| Formula | Space group | System | Method | Remark | Stable charge state for all Fermi levels in the gap [e] |
|---|---|---|---|---|---|
| InGaZnO4 (indium gallium zinc oxide) | P2/m, #10 | Al_Ga-Sn_Ga associate, ordered alloy | HSE06 | shallow levels aren't counted | 1 |